{"formula": "Zr6PdZn", "sg": "#139", "xc": "r²SCAN", "ε_2^inter(0.5 eV)": 103, "ε_2^inter(0.75 eV)": 58, "ε_2^inter(1 eV)": 58, "ε_2^inter(1.25 eV)": 43, "ε_2^inter(1.5 eV)": 36, "ε_2^inter(2 eV)": 23}
{"formula": "RaCe2Mn2O7", "sg": "#139", "xc": "r2SCAN+U", "ε_2^inter(0.5 eV)": 15, "ε_2^inter(0.75 eV)": 4.0, "ε_2^inter(1 eV)": 3.1, "ε_2^inter(1.25 eV)": 4.9, "ε_2^inter(1.5 eV)": 2.6, "ε_2^inter(2 eV)": 1.7}
{"formula": "BaSrMg2", "sg": "Cm", "xc": "r²SCAN", "ε_2^inter(3 eV)": 5.7, "ε_2^inter(5 eV)": 1.9}
{"formula": "Zr3Ru2Pt", "sg": "#123", "xc": "r²SCAN", "ε_2^inter(0.5 eV)": 62, "ε_2^inter(0.75 eV)": 46, "ε_2^inter(1 eV)": 35, "ε_2^inter(1.25 eV)": 29, "ε_2^inter(1.5 eV)": 23, "ε_2^inter(2 eV)": 16}
{"formula": "NaIrIn3", "sg": "#65", "xc": "r²SCAN", "ε_2^inter(3 eV)": 13, "ε_2^inter(5 eV)": 6.1}
{"formula": "Pd2CuSn", "sg": "#59", "xc": "r²SCAN", "ε_2^inter(0.5 eV)": 44, "ε_2^inter(0.75 eV)": 17, "ε_2^inter(1 eV)": 8.4, "ε_2^inter(1.25 eV)": 5.5, "ε_2^inter(1.5 eV)": 5.5, "ε_2^inter(2 eV)": 7.9}
{"formula": "ScAlGe2", "sg": "I4/mmm", "xc": "r²SCAN", "ε_2^inter(3 eV)": 22, "ε_2^inter(5 eV)": 9.6}
{"formula": "Ba2Ag5In5", "sg": "#38", "xc": "r²SCAN", "ε_2^inter(0.5 eV)": 72, "ε_2^inter(0.75 eV)": 47, "ε_2^inter(1 eV)": 36, "ε_2^inter(1.25 eV)": 34, "ε_2^inter(1.5 eV)": 27, "ε_2^inter(2 eV)": 19}
{"formula": "NbV2Ru", "sg": "#225", "xc": "r²SCAN", "ε_2^inter(3 eV)": 19, "ε_2^inter(5 eV)": 13}
{"formula": "La2Pt3ZnGe4", "sg": "#115", "xc": "r²SCAN", "ε_2^inter(0.5 eV)": 51, "ε_2^inter(0.75 eV)": 29, "ε_2^inter(1 eV)": 22, "ε_2^inter(1.25 eV)": 18, "ε_2^inter(1.5 eV)": 17, "ε_2^inter(2 eV)": 12}
{"formula": "SrAuSn", "sg": "#62", "xc": "r²SCAN", "ε_2^inter(3 eV)": 12, "ε_2^inter(5 eV)": 5.1}
{"formula": "Mg4IrZn2", "sg": "R-3m", "xc": "r²SCAN", "ε_2^inter(3 eV)": 12, "ε_2^inter(5 eV)": 5.6}
{"formula": "LaZn4", "sg": "#139", "xc": "r²SCAN", "ε_2^inter(0.5 eV)": 73, "ε_2^inter(0.75 eV)": 51, "ε_2^inter(1 eV)": 32, "ε_2^inter(1.25 eV)": 25, "ε_2^inter(1.5 eV)": 19, "ε_2^inter(2 eV)": 16}
{"formula": "Mg2RhAu3", "sg": "Pm", "xc": "r²SCAN", "ε_2^inter(3 eV)": 10, "ε_2^inter(5 eV)": 5.1}
{"formula": "Y2Mg3Pd2", "sg": "#12", "xc": "r²SCAN", "ε_2^inter(0.5 eV)": 74, "ε_2^inter(0.75 eV)": 57, "ε_2^inter(1 eV)": 38, "ε_2^inter(1.25 eV)": 27, "ε_2^inter(1.5 eV)": 22, "ε_2^inter(2 eV)": 13}
{"formula": "Pa2PI2", "sg": "#164", "xc": "r2SCAN+rVV10", "ε_2^inter(0.5 eV)": 27, "ε_2^inter(0.75 eV)": 16, "ε_2^inter(1 eV)": 12, "ε_2^inter(1.25 eV)": 7.1, "ε_2^inter(1.5 eV)": 6.4, "ε_2^inter(2 eV)": 5.5}
{"formula": "Y2AuGe", "sg": "#11", "xc": "r²SCAN", "ε_2^inter(0.5 eV)": 34, "ε_2^inter(0.75 eV)": 16, "ε_2^inter(1 eV)": 13, "ε_2^inter(1.25 eV)": 16, "ε_2^inter(1.5 eV)": 20, "ε_2^inter(2 eV)": 17}
{"formula": "Ag2InGa2", "sg": "P63/mmc", "xc": "r²SCAN", "ε_2^inter(3 eV)": 6.4, "ε_2^inter(5 eV)": 2.7}
{"formula": "Zr2Pt9Ag", "sg": "P4/mmm", "xc": "r²SCAN", "ε_2^inter(0.5 eV)": 41, "ε_2^inter(0.75 eV)": 34, "ε_2^inter(1 eV)": 27, "ε_2^inter(1.25 eV)": 20, "ε_2^inter(1.5 eV)": 28, "ε_2^inter(2 eV)": 36}
{"formula": "Y6CuSe5", "sg": "#12", "xc": "r²SCAN", "ε_2^inter(0.5 eV)": 33, "ε_2^inter(0.75 eV)": 32, "ε_2^inter(1 eV)": 26, "ε_2^inter(1.25 eV)": 18, "ε_2^inter(1.5 eV)": 12, "ε_2^inter(2 eV)": 6.8}
{"formula": "YPd2In2", "sg": "#129", "xc": "r²SCAN", "ε_2^inter(0.5 eV)": 95, "ε_2^inter(0.75 eV)": 49, "ε_2^inter(1 eV)": 36, "ε_2^inter(1.25 eV)": 27, "ε_2^inter(1.5 eV)": 19, "ε_2^inter(2 eV)": 8.8}
{"formula": "Co4RhS8", "sg": "#12", "xc": "r²SCAN", "ε_2^inter(0.5 eV)": 17, "ε_2^inter(0.75 eV)": 19, "ε_2^inter(1 eV)": 23, "ε_2^inter(1.25 eV)": 19, "ε_2^inter(1.5 eV)": 17, "ε_2^inter(2 eV)": 17}
{"formula": "La3Mg2Al", "sg": "#164", "xc": "r²SCAN", "ε_2^inter(0.5 eV)": 35, "ε_2^inter(0.75 eV)": 21, "ε_2^inter(1 eV)": 31, "ε_2^inter(1.25 eV)": 36, "ε_2^inter(1.5 eV)": 32, "ε_2^inter(2 eV)": 22}
{"formula": "La4BBrCl4", "sg": "C2/m", "xc": "r2SCAN+rVV10", "ε_2^inter(3 eV)": 3.1, "ε_2^inter(5 eV)": 3.5}
{"formula": "Yb3InC", "sg": "#221", "xc": "r²SCAN", "ε_2^inter(3 eV)": 11, "ε_2^inter(5 eV)": 5.1}
{"formula": "WAl5", "sg": "#182", "xc": "r²SCAN", "ε_2^inter(3 eV)": 28, "ε_2^inter(5 eV)": 16}
{"formula": "Sc3Rh4Cu", "sg": "#166", "xc": "r²SCAN", "ε_2^inter(0.5 eV)": 48, "ε_2^inter(0.75 eV)": 41, "ε_2^inter(1 eV)": 40, "ε_2^inter(1.25 eV)": 39, "ε_2^inter(1.5 eV)": 27, "ε_2^inter(2 eV)": 15}
{"formula": "Sc3Ag2Al", "sg": "#65", "xc": "r²SCAN", "ε_2^inter(3 eV)": 9.3, "ε_2^inter(5 eV)": 7.8}
{"formula": "Pd5InBi", "sg": "#123", "xc": "r²SCAN", "ε_2^inter(3 eV)": 9.6, "ε_2^inter(5 eV)": 5.3}
{"formula": "L12 ZrPt3", "xc": "r²SCAN", "ε_2^inter(3 eV)": 33, "ε_2^inter(5 eV)": 10}
{"formula": "Mg3HfPd4", "sg": "#139", "xc": "r²SCAN", "ε_2^inter(3 eV)": 10, "ε_2^inter(5 eV)": 5.3}
{"formula": "ZrCrB", "sg": "#129", "xc": "r²SCAN", "ε_2^inter(0.5 eV)": 25, "ε_2^inter(0.75 eV)": 32, "ε_2^inter(1 eV)": 44, "ε_2^inter(1.25 eV)": 39, "ε_2^inter(1.5 eV)": 33, "ε_2^inter(2 eV)": 28}